Calculated properties

Q: What does DFT (r2SCAN) give for C2I (space group Pmma)?
A: The formation energy from the elements is 0.05 eV/atom.